First-principles data

When CaCo₂N₂ in No. 140 is calculated with r2SCAN, the calculated density is 4.506 g/cc, the average nearest-neighbour interatomic distance is 1.960 Å, the lattice parameter a is 5.970 Å, the unit cell dimension c is 7.691 Å and the average distance between Ca and its 16 nearest neighbours is 2.983 Å.
When Ti₃N₄ (titanium(IV) nitride) in No. 62 is calculated with HSE06, the volume per atom is 9.8 Å³/atom.